Computed values

When a surface O atom (bonded to 2 H and Hf; donating an H bond to O; 3.0 Å below the adsorbate-free surface's top heavy atom) beside reacted SiBr4 (split into Br3Si (on O) and Br (on Hf)) on amorphous HfO2 with a surface OH density of 6.7 nm⁻² (coverage 0.84 × 10¹⁴ cm⁻²) is calculated with r2SCAN+rVV10 (remark: one small patch, and a learned potential made the glass; other products may be lower), the shortest O–H bond length is 0.97 Å, the longest O–H bond is 0.99 Å, the d(O–Hf) is 2.33 Å and the donated H-bond length (H···O) is 1.74 Å.